First-principles data

When an O atom (in C8H19MoN2O; bonded to H and Mo; accepting an H bond from O) of the adsorbed product of the step O-Mo(NtBu)2(NMe2)* + H2O → O-Mo(NtBu)2(OH)* + HNMe2 (earlier: Mo(NtBu)2(NMe2)2 binds at O-H and loses NMe2 as HNMe2) on (101) surface of α-cristobalite SiO₂ with a single-silanol density of 4.9 nm⁻² (adsorption density 0.61 nm⁻²) is calculated with r2SCAN ΔSCF on r2SCAN+rVV10 geometries (remark: its lab check passed, but had no case like this; the product may have lower forms), the O 1s BE (vs. E_vac of the adsorbate-free surface, one-point calibration to experiment) is 537.73 eV, the O 1s binding energy shift relative to the substrate peak is -0.24 eV, the initial-state contribution to the O 1s core-level shift relative to the substrate peak is 0.29 eV and the core-hole screening contribution to the O 1s BE shift relative to the substrate signal is -0.53 eV.
When a surface O atom (bonded to 3 Al, and to Si of the adsorbate; level with the adsorbate-free surface's top heavy atom) beside reacted trisilylamine (split into H8NSi3 (on Al and O) and H (on Al)) on bare α-Al₂O₃ (0001) substrate (adsorption density 0.73 nm⁻²) is calculated with PBEsol ΔSCF on r2SCAN+rVV10 geometries (remark: its lab check passed, but had no case like this; other products may be lower), the O 1s BE (vs. E_vac of the adsorbate-free surface, one-point calibration to experiment) is 535.77 eV and the O 1s binding energy shift relative to the substrate peak is 0.31 eV.
We ran PBEsol ΔSCF on r2SCAN+rVV10 geometries on a surface O atom (bonded to 2 H and Zn; donating an H bond to Cl, donating 2 H bonds to O; 0.2 Å below the adsorbate-free surface's top heavy atom) beside reacted ClF3 (split into ClF2O (with O from the slab, on In) and F (on In)) on amorphous InGaZnO₄ bearing 6.9 OH groups per square nanometer (adsorption density 0.86 nm⁻²) (remark: its lab check passed, but had no case like this; one small patch, and a learned potential made the glass; the surface is metastable, as it has a lower form; other products may be lower) and found that its O 1s BE (vs. E_vac of the adsorbate-free surface, one-point calibration to experiment) is 537.92 eV and its O 1s binding energy shift relative to the substrate peak is 3.28 eV.
We ran PBEsol ΔSCF on r2SCAN+rVV10 geometries on a surface O atom (bonded to O and 3 Zr; 2.4 Å below the adsorbate-free surface's top heavy atom) beside reacted XeF2 (split into Xe (on Zr) and 2 × F (on Zr)) on bare (1̄11) surface of monoclinic ZrO₂ (adsorption density 0.75 nm⁻²) (remark: its lab check passed, but had no case like this; other products may be lower) and found that its O 1s BE (vs. E_vac of the adsorbate-free surface, one-point calibration to experiment) is 537.25 eV and its O 1s binding energy shift relative to the substrate peak is 1.91 eV.
We ran r2SCAN ΔSCF on r2SCAN+rVV10 geometries on a surface O atom (bonded to 2 Hf, and to B of the adsorbate; level with the adsorbate-free surface's top heavy atom) beside reacted B2H6 (rearranged) on bare monoclinic HfO2(-111) (coverage 0.76 per nm²) (remark: its lab check passed, but had no case like this; other products may be lower) and found that its O 1s BE (vs. E_vac of the adsorbate-free surface, one-point calibration to experiment) is 536.20 eV, its O 1s binding energy shift relative to the substrate peak is 0.71 eV, its initial-state contribution to the O 1s core-level shift relative to the substrate peak is 0.01 eV and its core-hole screening contribution to the O 1s BE shift relative to the substrate signal is 0.70 eV.
We ran r2SCAN ΔSCF on r2SCAN+rVV10 geometries on an O atom (in ClMoO2; bonded to Mo) of the adsorbed product of the step MoO2Cl2 → MoO2Cl* + Cl* on bare Pt(111) (coverage 0.94 per nm²) (remark: its lab check passed, but had no case like this; the program warned about the relaxation's electronic state; the product may have lower forms) and found that its O 1s binding energy (referenced to the Fermi level, calibrated to one measured line) is 529.69 eV.
When an O atom (bonded to H and C, and to Ir of the surface; donating an H bond to O) of intact adsorbed MeOH on Ir(111), with a quarter layer of O in fcc hollows (2×2) (coverage 0.98 per nm²) is calculated with r2SCAN ΔSCF on r2SCAN+rVV10 geometries, the O 1s binding energy (referenced to the Fermi level, calibrated to one measured line) is 533.01 eV.
We ran LAK ΔSCF on r2SCAN geometries on the mean line of the regular O atoms 3 to 5.5 Å from the metal in the amorphous Al2O3 in a stack of amorphous Al2O3 between Mo(110) electrodes (remark: one small model of the interface; the stack has a lower, rebuilt form; the oxide's binding energies are probably too high) and found that its O 1s binding energy relative to the Fermi level, calibrated to one measured line is 531.48 eV.
When an O atom (bonded to C, and to Ta of the surface) of intact adsorbed HCOOH on bare cubic TaN(100), distorted (coverage 0.65 per nm²) is calculated with r2SCAN ΔSCF on r2SCAN+rVV10 geometries (remark: its lab check passed, but had no case like this; the thin slab distorts; the surface is metastable, as it has a lower form; the slab is probably too thin, so it may be 0.4 eV off; at best metastable, as a reacted form is lower), the O 1s binding energy (referenced to the Fermi level, calibrated to one measured line) is 531.76 eV.
When an O atom (in CHO2; bonded to C, and to 2 Mo of the surface) of reacted HCOOH (split into CHO2 (on Mo) and H (on O)) on 0.5 ML O(3-fold hollow)/Mo(110)-(2×1) (adsorption density 0.89 nm⁻²) is calculated with RPBE ΔSCF on r2SCAN+rVV10 geometries (remark: other products may be lower), the O 1s binding energy (referenced to the Fermi level, calibrated to one measured line) is 532.05 eV.